Computed values

La16VSi11 (P-4) was studied in DFT-PBEsol, where its largest atomic moment equals 3.01 μB, its magnetisation equals 0.00 T, its size of the spin polarisation at Fermi level equals 0.00 % and its lead of parallel spins over the best other order equals -14 meV per magnetic atom.

Within r²SCAN+U, Sn$_{3}$WO$_{6}$ (C2/c) is found to have a net magnetic moment of 0.00 μB/atom.

the Ba$_{3}$Ag$_{3}$Cd$_{2}$ (041) surface (Cmcm) was studied in DFT-r2SCAN, where its surface energy equals 0.46 J/m2.

W$_{2}$Tc$_{3}$Al (P4/mmm) was studied in DFT-r2SCAN, where its shear modulus equals 145 GPa and its Young's modulus equals 369 GPa.

Zn$_{2}$AlO$_{2}$N (Cc) was studied in DFT-r2SCAN, where its density equals 5.02 g/cm³, its energy above competing phases equals 12 meV/atom and its cohesive energy equals 4.52 eV/atom.

Ba$_{3}$Fe$_{2}$WO$_{9}$ (P6$_{3}$mc) was studied in DFT-r2SCAN, where its density equals 6.94 g/cm³, its energy above competing phases equals -2 meV/atom and its cohesive energy equals 5.86 eV/atom.

LiPrP (P4/nmm) was studied in r²SCAN+rVV10, where its volume equals 19.9 Å³/atom.

Within r²SCAN+rVV10, Sr2GaSbO6 (I4/m) is found to have a net magnetic moment of 0.00 μB/atom.